Simulation summary

[DFT (PBEsol)] FeLa2LiO6 (R-3, rhombohedral), Si incorporated on the Li sublattice (Si_Li), 1 in 4 (remark: not the ground state): total magnetic moment per cell = 14.97 μ_B, largest local magnetic moment (spin contribution) = 2.957 μ_B
[MACE-MPA-0 (machine-learned potential)] NiPdP (P4/nmm, tetragonal) (remark: doubtful: the cell is unstable against strain in DFT): single-crystal elastic constant C44 = 24.25 GPa, Poisson's ratio (Voigt–Reuss–Hill average) = 0.413, longitudinal sound speed in the polycrystalline material = 4.571 km s⁻¹, polycrystalline transverse sound velocity = 1.763 km s⁻¹, elastic-constant Debye temperature TD = 253.8 K